Calculated properties

formula & case & theory & remark & activation energy of non-dissociative desorption at 250 °C (Arrhenius) [eV] & log10(k$_{des}$/s⁻¹) for molecular desorption at 150 °C & log10(k$_{des}$/s⁻¹) for molecular desorption at 250 °C & log10(k$_{des}$/s⁻¹) for molecular desorption at 350 °C & log10(k$_{des}$/s⁻¹) for molecular desorption at 450 °C \\
\hline
methylated amorphous SiO2 (a model of SiOCH), with 2.8 Si-CH3 and 1.4 OH per nm² & bis(acetylacetonato)dicarbonylruthenium adsorbed, 1.45 nm² cell & transition-state theory on ωB97M-V//r²SCAN+rVV10 & not checked against measurements; one patch of a glass that a learned potential made; the slab may have a lower form & 1.07 & 7.0 & 9.4 & 11.1 & 12.2 \\